| Formula | Space group | System | Functional | Remark | Result |
|---|---|---|---|---|---|
| splitting of surface-bound SiHCl₃ into surface-bound SiHCl₂ and one chlorine adatom on the Si termination of C54-TiSi₂(111) precovered with CH₃CH(CH₃)O at an areal density of 4.4 nm⁻² | - | A = 1.36 nm² | rev-vdW-DF2 | this method missed its lab check on clean surfaces' barriers; the layer has a lower arrangement that the search missed; the surface itself rearranges; counts from the reactant's rearranged layer; the search may have missed a lower arrangement of the layer; the barrier may be too low, as DFT didn't follow the whole path; a lower path may have been missed | energy of the transition state relative to the gas-phase reactant 1.43 eV |
| the gas-phase protolysis GeCl4 + CH3CH2OH → GeCl3OCH2CH3 + HCl | - | - | PBE0-D3(BJ)//ωB97X-D3(BJ) | the same calculation in ωB97M-V missed its lab check on activation energies | activation enthalpy at 298 K (from separated reactants, singlet path) 56.3 kJ/mol |
| monoclinic HfO₂ | P2₁/c, #14 | Br at the O position, charge 0, spin 1/2, on the O site with 3 Hf at a mean 2.08 Å, about C1 symmetry, nucleus: Hf with 7 O at 2.04 to 2.23 Å, 3.24 Å from the atom with the most spin | hybrid DFT (HSE06) | hardly checked against measurements for such a metal; the orbital term is left out, and may be large; the isotropic part lacks core polarization | isotropic ¹⁷⁷Hf hyperfine coupling a 7.27 MHz; axial ¹⁷⁷Hf hyperfine coupling b (A∥ = a + 2b) -0.44 MHz |
| sphalerite ZnSe | - | Sc at the Zn position, minimum-energy configuration at every charge state | hybrid DFT (HSE06) | not checked against measurements | isotropic principal value of the elastic dipole (positive if it expands the crystal) (charge +1, Fermi level at the valence band top) 5.5 eV |
| antiparallel-stacked MgCl₂ bilayer (interlayer sliding, AbC AcB → AbC BaC) | - | atomic planes listed from the bottom, A/B/C for anions and a/b/c for cations | rev-vdW-DF2 | not checked against measurements | lattice constant (fixed at the lone layer's) 3.633 Å; change in the electrostatic potential step (vacuum above minus below) 18.3 mV; switchable 2D polarization (half the magnitude of the change in the vertical dipole per area) 0.081 pC/m; peak interlayer shear stress 197 MPa; 2D elastic constant C11 of one layer 41.2 N/m; 2D elastic constant C12 of one layer 9.5 N/m |
| α-cristobalite SiO₂(101) slab bearing 4.9 single silanols (≡Si-OH) per square nanometer of surface | - | band of the O-H stretch of weakly hydrogen-bonded OH bonded to Si (the higher in wavenumber of 2 such; 4 modes per cell), simulation cell of 1.6 nm² | rev-vdW-DF2 | such values missed their lab check in r2SCAN+rVV10 | harmonic wavenumber (intensity-weighted mean) 3626 cm-1 |
| reaction Mo((CH₃)₃CN)2(N(CH₃)₂)2* → Mo((CH₃)₃CN)2(CH₃NCH₂)(N(CH₃)₂)* + H* on Mo(110) precovered with 14.3 Zn per nm² | - | A = 1.75 nm² | optB88-vdW//rev-vdW-DF2 | the same calculation in rev-vdW-DF2 missed its lab check on clean surfaces' barriers; it binds differently on the clean surface | energy of the transition state less that on the clean surface, both relative to the gas 4.29 eV |
| interfacial Nb in the Cu(111)/Ti-TiN(111) coincidence interface (Ti-terminated TiN) | - | Γ = 1/0.66 atoms/nm², 4:3 interface supercell, twisted by 30°, TiN lattice strained -2.4% and -2.4% | DFT (r2SCAN) | this method missed its lab check; an idealized interface, with no sites tried inside the TiN; the conductor would break within itself first | Rice-Wang change in the work of separation per solute atom (negative if embrittling) (solute on the Cu fracture surface) 0.60 eV; change in the work of separation per area (solute on the Cu fracture surface) 0.14 J/m² |